DFT results

Compound	System	Functional	Net spin on the atom (in its Voronoi cell) [electrons]
monoclinic hafnium oxide	Hf-site Ta neighboring Hf-site Y, charge +1, spin 1/2, about C1 symmetry, nucleus: Y with 7 O at 2.16 to 2.37 Å, part of the defect, 2.37 Å from the atom with the most spin	PBEsol on HSE06 geometries	-0.004